According to GAM, HfTiMn2Cu8Ga4 [I4/mmm, #139] (remark: doubtful: it includes the strain energy of another functional's geometry) has a formation energy referenced to the P4/mmm phases of TiMnCu4Ga2 and HfMnCu4Ga2 of 0.959 meV atom⁻¹.